Simulation summary

Q: What does PBEsol at r2SCAN's lattice give for a complex of the O interstitial and B on the C site in 4H-silicon carbide (4H polytype, charge +1, Cs symmetry, local vibrational mode: the highest of 4, mainly a stretch of O-B)?
A: The mode frequency (harmonic) is 1206 1/cm.

Q: What does r2SCAN give for ZnO (wurtzite), Mg content 33.3% of cation sites ((0001) growth plane, +3% biaxial strain, disorder represented by a single quasi-random Zn$_{32}$Mg$_{16}$O$_{48}$ supercell) (remark: not checked against measurements)?
A: The κ$_⊥$ (static, perpendicular to c, fixed strain) is 7.81 and the static dielectric constant along c at fixed strain is 9.55.

Q: What does PBEsol give for Mg-substituted polar orthorhombic ZrO$_2$ with Mg on 3.12% of cation sites and 1.56% of the O sites vacant to compensate it (uniform cation-plane-crossing switching path through Pbcm (oxygen crosses), (111) film, ε$_{biax}$ = +2%, one quasirandom Zr$_{31}$MgO$_{63}$ cell) (remark: the same calculation in r2SCAN+rVV10 missed its lab check; real films switch at far lower fields)?
A: The E$_c$,int from the path's maximum slope, forward direction is 15.3 MV/cm and the intrinsic coercive field from max. dE/dP along the path, backward switching is 14.4 MV/cm.

Task: estimate the ωB97M-V//ωB97X-D3(BJ) result for cleavage of free WF$_3$Cl$_2$⁺ into WF$_3$Cl and Cl with the charge retained on the Cl fragment (remark: not checked against measurements; a ground state's spin is unsure).
Answer: dissociation energy at 0 K 7.38 eV

Q: What does HSE06 on r2SCAN+rVV10 geometries give for a free-standing (110) slab of polar orthorhombic (Pca21) ZrO$_2$ with 5 cation layers (polar axis [001], no adsorbates) (remark: not checked against measurements)?
A: The surface energy (mean of both faces) is 1.63 J/m2, the energy above the bulk monoclinic (P21/c) polymorph is 818.1 meV per cation, the polymorph energy of the bulk from which the slab was cut, measured from the monoclinic (P21/c) bulk is 62.7 meV per cation and the absolute value of the vacuum-level discontinuity across the film is 0.13 eV.

Task: estimate the ωB97X-D3(BJ) result for gaseous Si(nBu)Cl2⁻ (singlet, anion of: butyldichlorosilicon).
Answer: energy of zero-point vibrations 3.413 eV

Task: estimate the r2SCAN result for a Zn atom (bonded to 4 O; 3.77 Å from the defect) at interstitial H (charge -1; as a hydroxyl; nearest metals Ga at 2.3 Å, Zn at 2.5 Å, Ga at 2.7 Å, Ga at 2.8 Å and Zn at 3.0 Å) in amorphous InGaZnO4 of low density (4.75 g/cm³) (remark: not checked against measurements; a learned potential made the glass; it may ionize in a larger cell; metals trap two of the electrons, and in HSE06 such forms are almost never as stable as charge +1; includes a lasting rearrangement of the glass; without the cell's charged background, about 0.2 eV higher per unit of positive charge; with the core hole its sign may differ).
Answer: Zn 1s binding energy shift in the initial-state approximation, relative to the Zn mean in the pristine film 0.08 eV and Zn 1s binding energy shift in the initial-state approximation, relative to the same atom without the defect -0.27 eV

Q: What does rev-vdW-DF2 give for an adlayer of hfac on Ir(211) (1.82 nm² cell, hfac: hexafluoroacetylacetonate) (remark: a forced packing, past saturation)?
A: The Φ at 3.3 adsorbates per nm² is 6.43 eV, the average Bader charge per adsorbate at a coverage of 3.3 nm⁻² is -0.58 e, the Φ at 3.8 adsorbates per nm² is 7.13 eV and the average Bader charge per adsorbate at a coverage of 3.8 nm⁻² is -0.60 e.

Task: estimate the ωB97M-V//r2SCAN+rVV10 result for adsorbed CF$_2$ on a bare α-Al$_2$O$_3$ (0001) surface (coverage 0.73 per nm², reacted: split into CF (on Al and O) and F (on Al), 1 C-F bond opened) (remark: not checked against measurements; other products may be lower).
Answer: reactive adsorption energy E$_{ads}$ vs. gas-phase adsorbate (more negative = stronger binding) -2.42 eV

Q: What does LAK give for β-Pd$_2$As (r2SCAN-optimized geometry)?
A: The (ρ₀λ)_a, constant mean free path is 14.0 ×10⁻¹⁶ Ω m², the ρλ along the c axis at constant λ is 15.9 ×10⁻¹⁶ Ω m² and the ρ$_{0λ}$ from the directionally averaged conductivity in the constant-mean-free-path approximation is 14.6 ×10⁻¹⁶ Ω m².

Q: What does CCSD(T)//ωB97X-D3(BJ) give for gaseous AlF2(NH2) (name: amidodifluoroaluminium) (remark: not checked against measurements)?
A: The adiabatic IE is 10.21 eV, the EA_ad is 0.29 eV and the vertical detachment energy (VDE) of the anion is 1.26 eV.

Task: estimate the LDA result for charge-compensated Ca-doped tetragonal ZrO$_2$ (P42/nmc) with Ca on 3.12% of cation sites and vacancies on 1.56% of O sites (+1% biaxial strain relative to the polar phase's (001) plane, lowest-energy orientation for this phase, one Zr$_{31}$CaO$_{63}$ SQS cell) (remark: the same calculation in r2SCAN+rVV10 missed its lab check).
Answer: relative energy with respect to the ferroelectric Pca2_1 film 20.2 meV per formula unit

Q: What does HSE06 ΔSCF on r2SCAN geometries give for a complex of an Al monovacancy and S on the N site in wurtzite aluminum nitride (P6$_3$mc) (charge -2, atom: S with 3 Al at 2.20 to 2.23 Å, part of the defect) (remark: such values missed their lab check, which had only other elements)?
A: The S 2p BE shift referenced to the sulfur-on-nitrogen defect with charge +1 is -2.22 eV.

Task: estimate the ωB97X-D3(BJ) result for the formation of WF$_4$ and HF from WF$_5$ and a free H atom via gas-phase abstraction.
Answer: length of the reacting W–F bond in the first reactant 1.84 Å, Mayer bond order of the reacting W-F bond in the first reactant 1.07 and net charge on the W atom in reactant 1 by Hirshfeld partitioning 0.94 e

Q: What does optB88-vdW//rev-vdW-DF2 give for the reaction Ti(cyclo[CCHCHCHCH])(CH3)2(Cp)* → Ti(CH3)2(Cp)* + cyclo[CCHCHCHCH]* on Si-terminated C54-TiSi2(111) (remark: the same calculation in rev-vdW-DF2 missed its lab check; the path may rise further; only an estimate, as no saddle converged)?
A: The barrier height from the adsorbed reactant to the transition state is 0.90 eV.

Task: estimate the PBE0-D3(BJ) result for gaseous GeMe2Cl2.
Answer: magnitude of the dipole moment 3.22 D, highest occupied molecular orbital eigenvalue, ε$_{HOMO}$ -8.49 eV, computed HOMO/LUMO gap, ΔE$_H$-L 7.95 eV, E$_{ZPVE}$ 200.5 kJ/mol, entropy at 298 K and standard pressure 378 J/(mol K) and calculated harmonic wavenumber of the strongest IR absorption band 412 1/cm

Task: estimate the TASK on r2SCAN geometries result for InAs (F-43m) at 6.25% Sc occupancy of the In site (1.1×10²¹ Sc atoms per cm³) (periodic impurity array (q = 0), undoped r2SCAN+rVV10 latt. params., w/o SOC) (remark: not checked against measurements).
Answer: average energy of the resonant Sc d level in the conduction band (VBM = 0) 3.00 eV, lower edge of the Sc d level in the conduction band relative to the VBM 2.22 eV, upper limit of the conduction-band Sc d level above the valence band maximum (VBM) 4.36 eV, occupied fraction of the conduction-band scandium d level 0.0 % and dopant (Sc) contribution to the Sc d level within the conduction band (CB) 46 %

Task: estimate the r2SCAN+rVV10 result for a C atom (bonded to 3 H and S) of intact adsorbed MeSH on clean (0001) surface of cobalt (coverage 1.19 × 10¹⁴ cm⁻²) (remark: at best metastable, as a reacted form is lower).
Answer: carbon–hydrogen bond length 1.09 Å, carbon–sulfur bond length 1.82 Å and height h above the top non-H atom of the adsorbate-free slab 3.2 Å

Task: estimate the harmonic transition-state theory on RPBE//rev-vdW-DF2 result for the reaction Al(acac)(CH3)* → Al(CH3)* + acac* on Mo(110) (acac: acetylacetonate) (remark: DFT didn't follow the whole path).
Answer: log10(k$_1$/s⁻¹), forward step, T = 200 °C 7.0, log10(k$_1$/s⁻¹), forward step, T = 300 °C 8.1, log10(k$_1$/s⁻¹), forward step, T = 400 °C 8.9 and log10 of the reverse rate coefficient in s⁻¹ per surface site at 300 °C, for unit coverages of the reacting species 7.7

Q: What does ωB97M-V//ωB97X-D3(BJ) give for the gas-phase dissociation SnOCl⁻ → SnO + Cl⁻ (remark: not checked against measurements)?
A: The dissociation energy at 0 K is 1.59 eV.

Q: What does ωB97M-V//ωB97X-D3(BJ) give for the encounter complex for gas-phase conversion of RhCl(CO)$_2$ and SiH$_2$I$_2$ into RhI(CO)$_2$ and SiH$_2$ClI by ligand exchange (total electron spin 0) (remark: not checked against measurements)?
A: The relative enthalpy at 298 K (vs. separated reactants) is -92.3 kJ/mol.

Task: estimate the HSE06 + one-dimensional multiphonon theory result for a N interstitial in wurtzite gallium nitride (net magnetization 2 μB (q = +1), 1 μB (q = 0)) (remark: from an extrapolated curve; other routes probably dominate; such values missed their lab check badly, and real capture can be far faster).
Answer: direct multiphonon electron capture cross-section at room temperature, charge state +1 8.2e-16 cm², direct multiphonon electron capture cross-section at 150 K, charge state +1 1.2e-15 cm², direct multiphonon electron capture cross-section at 450 K, charge state +1 6.7e-16 cm², electron capture coefficient C$_n$ at room temperature by direct multiphonon capture, initial charge state +1 2.1e-08 cm³/s and thermal activation energy of σ$_n$ near 300 K, electron capture at q = +1 -0.01 eV

Q: What does rev-vdW-DF2 give for the sublimation Al2(C4H10NO)2(Me)4(s) → Al2(C4H10NO)2(Me)4(g) (C4H10NO has SMILES CNCCC[O-]) (molecular crystal, space group P21/c, 2 formula units per primitive cell) (remark: this method missed its lab check on differences between like compounds)?
A: The ΔZPVE (solid → vapor) is -5.0 kJ/mol.

Q: What does LAK on r2SCAN geometries give for an O atom (of a hydroxyl; neighbours In at 2.23 Å (which has 6 O), In at 2.32 Å (6 O), In at 2.33 Å (6 O); H at 0.970 Å; 0.97 Å from the defect) at interstitial H (charge +1; as a hydroxyl; nearest metals In at 2.5 Å, In at 2.6 Å, In at 2.7 Å, In at 2.8 Å and In at 3.0 Å) in am-In$_2$O$_3$ (remark: such values missed their lab check; a learned potential made the glass)?
A: The ¹⁷O QCC (C_Q) is -6.45 MHz and the EFG tensor asymmetry is 0.24.